EAM (force field) gives MoPt2Cu (P4/mmm, No. 123) an atomic volume of 14.3 Å³ per atom.
r2SCAN+D3(BJ)-ATM+SOC gives a neutral vacancy on the yttrium sublattice (V_Y) (14-fold site) in Y8Ru (P-62m, No. 189) (Y-rich limit, 27-atom supercell) (remark: doubtful: it includes the strain energy of another functional's geometry) an E_f of 2.71 eV.
HSE12s predicts that the (10-10) surface of Mo2PtC (P-3m1) (10.0 Å film) has an electron work function of 4.18 eV.
HSE06 gives arsenic incorporated on the sulfur sublattice (As_S) in tetragonal YSF (site fraction 1/8) a cell parameter a of 3.781 Å, a c-axis length of 6.894 Å, an average bond length at the dopant site (13 nearest neighbors) of 3.085 Å and a relative change in volume per atom of 1.785 %.